compound & space group & functional & result \\
\hline
La2CoRuO8 & P-1 & r2SCAN+U & average QTAIM atomic volume of La 17.4 Å^3; average QTAIM atomic volume of Co 11.9 Å^3; average QTAIM atomic volume of Ru 8.9 Å^3; average QTAIM atomic volume of O 12.3 Å^3 \\
Gd3NbO7 & Cmcm & DFT (r2SCAN) & μ_0M_s 0.55 T \\
Fe2PaTiO6 & P1 & r2SCAN+U & hull distance 115 meV/atom; density 6.67 g/cm^3; spin-orbit-corrected formation energy per atom -2.720 eV atom⁻¹ \\
Sr2TmNbO6 & Imm2 & DFT (r2SCAN) & main component Vzz of the EFG tensor at Sr -1.04 ×10²¹ V/m²; electric field gradient asymmetry η at the strontium nucleus 0.04; magnitude of the Sr quadrupole coupling constant 7.64 MHz; Sr NQR frequency ν_NQR (highest line) 1.27 MHz; main component Vzz of the EFG tensor at Nb 0.37 ×10²¹ V/m²; electric field gradient asymmetry η at the niobium nucleus 0.19 \\
La4SbTeS2 & Imma & hybrid DFT (HSE06) & calculated band gap 0.00 eV \\
antiperovskite Lu3InN & Pm-3m & DFT (r2SCAN) & enthalpy of formation -1.14 eV atom⁻¹ \\
SrCoRhP2 & I-4m2 & DFT (r2SCAN) & plasma frequency 3.58 eV; root mean square (RMS) electron velocity on the Fermi surface 4.54 ×10⁵ m/s; resistivity–mean free path product (ρλ) 19.3 ×10⁻¹⁶ Ω m²; lowest free-carrier plasma energy 2.65 eV; maximum plasma energy ħω_p 3.96 eV; ρλ along the most favorable axis 16.2 ×10⁻¹⁶ Ω m² \\
Pd7InTe2 & I4/mmm & DFT (r2SCAN) & average QTAIM atomic volume of Pd 17.9 Å^3; average QTAIM atomic volume of In 14.8 Å^3; average QTAIM atomic volume of Te 21.4 Å^3 \\
Ca2TaIr4Ga3 & P-4m2 & DFT (r2SCAN) & worst-axis ρ0λ 45.6 ×10⁻¹⁶ Ω m² \\
FrMoBr6 & C2/c & hybrid DFT (HSE06) & calculated minimum vertical gap between the valence and conduction bands 1.00 eV \\
Y3RuZn2 & P4/mmm & DFT (r2SCAN) & shortest Y–Ru bond length 2.96 angstrom; shortest Y–Zn bond length 3.06 angstrom \\
SrIrPtAl5 & Imm2 & DFT (r2SCAN) & plasma frequency 4.73 eV; root mean square (RMS) electron velocity on the Fermi surface 6.44 ×10⁵ m/s; resistivity–mean free path product (ρλ) 15.0 ×10⁻¹⁶ Ω m²; lowest free-carrier plasma energy 3.84 eV; maximum plasma energy ħω_p 5.57 eV; ρλ along the most favorable axis 11.2 ×10⁻¹⁶ Ω m² \\
LiBH4 phase III & - & DFT (r2SCAN) & 2p orbital population per B atom (occupied states) 2.9; band center ε_2p − E_VBM of occupied B states -1.12 eV; 1s orbital population per H atom (occupied states) 1.0; band center ε_1s − E_VBM of occupied H states -2.41 eV \\
Sr2Ag4SnGe3 & P-4m2 & DFT (r2SCAN) & Sr 4d PDOS at EF (states/eV/Sr atom) 0.33; Ag 4d PDOS at EF (states/eV/Ag atom) 0.092; Sn 5s PDOS at EF (states/eV/Sn atom) 0.071; Sn 5p PDOS at EF (states/eV/Sn atom) 0.42; Ge 4s PDOS at EF (states/eV/Ge atom) 0.045; Ge 4p PDOS at EF (states/eV/Ge atom) 0.62 \\
CaAuZn2Si & I4mm & DFT (r2SCAN) & magnitude of the Zn quadrupole coupling constant 7.26 MHz; Zn NQR frequency ν_NQR (highest line) 2.16 MHz; main component Vzz of the EFG tensor at Si 1.47 ×10²¹ V/m²; electric field gradient asymmetry η at the silicon nucleus 0.00 \\
Sc3PTe2 & C2/m & DFT (r2SCAN) & DOS(EF) (with SOC) 0.58 per eV per atom \\